{"compound": "LuFeO3 orthoferrite", "method": "r2SCAN+U", "average electron effective mass [mₑ]": 4.00}
{"compound": "Na2HgCdBr6", "space_group": "R3", "method": "r2SCAN+rVV10 shifted to the HSE06 gap", "long-wavelength index of refraction": 2.01, "high-frequency dielectric constant": 4.05, "589 nm refractive index": 2.13, "Δn (long-wavelength limit)": 0.001, "birefringence at a wavelength of 589 nm": 0.014, "direct-transition absorption onset at α = 1 × 10⁴ cm⁻¹ [eV]": 2.73}
{"compound": "NaLiLa2Ti4O12", "space_group": "P1", "method": "r²SCAN", "magnitude of the Li quadrupole coupling constant [MHz]": 0.151, "highest-frequency Li NQR line [MHz]": 0.077}
{"compound": "Ru6PdP4", "space_group": "P-6m2", "method": "r²SCAN", "⟨q_Bader⟩(Ru) [e]": 0.13, "⟨q_Bader⟩(Pd) [e]": 0.09, "⟨q_Bader⟩(P) [e]": -0.21}
{"compound": "Na2Mn2SnS6", "space_group": "C2/m", "method": "r²SCAN", "average electron effective mass [mₑ]": 3.30}
{"compound": "KDyMgBr6", "space_group": "P-31c", "method": "r2SCAN+rVV10", "remark": "4f levels left out", "hull distance [meV per atom]": 23, "density [g cm⁻³]": 3.92}
{"compound": "Ti10Ge3Sb3", "space_group": "P-62m", "method": "r²SCAN", "nearest-neighbour spacing d(Ti–Ti) [Å]": 2.53, "distance between the nearest titanium and germanium atoms [Å]": 2.62, "distance between the nearest titanium and antimony atoms [Å]": 2.71}
{"compound": "perovskite CaFeO3", "space_group": "Pnma", "method": "r²SCAN", "average spin moment per Fe atom including induced moments [μ_B]": 3.93}
{"compound": "Fe2CrSe4", "space_group": "Cm", "method": "r²SCAN", "splitting between the top valence band and the next same-spin band [eV]": 0.06}
{"compound": "AgZn6Ga12", "space_group": "R-3", "method": "r²SCAN", "formation enthalpy [eV per atom]": 0.07}
{"compound": "β-Cu2As2O7", "method": "r²SCAN", "maximum integrated spin magnetization within an atomic sphere [μ_B]": 0.69}
{"compound": "SrYIn2", "space_group": "P4/mmm", "method": "r²SCAN", "formation enthalpy [eV per atom]": -0.57}
{"compound": "Ta2NiTeSe4", "space_group": "Cmcm", "method": "r2SCAN+rVV10", "formation enthalpy [eV per atom]": -0.74}
{"compound": "Rb4Np3PuS8", "space_group": "R-3m", "method": "r2SCAN+rVV10", "distance between the nearest neptunium and sulfur atoms [Å]": 2.83, "distance between the nearest plutonium and sulfur atoms [Å]": 2.83, "distance between the nearest rubidium and sulfur atoms [Å]": 3.33}
{"compound": "BaYAgTe3", "space_group": "C2/m", "method": "r2SCAN+rVV10", "mean atoms-in-molecules (AIM) basin volume for Ag [Å^3]": 24.6, "mean atoms-in-molecules (AIM) basin volume for Ba [Å^3]": 28.0, "mean atoms-in-molecules (AIM) basin volume for Y [Å^3]": 16.6, "mean atoms-in-molecules (AIM) basin volume for Te [Å^3]": 43.1}
{"compound": "C16H11FO4", "space_group": "P-1", "method": "r2SCAN+rVV10", "⟨q_Bader⟩(C) [e]": 0.25, "⟨q_Bader⟩(H) [e]": 0.13, "⟨q_Bader⟩(O) [e]": -1.18, "⟨q_Bader⟩(F) [e]": -0.70}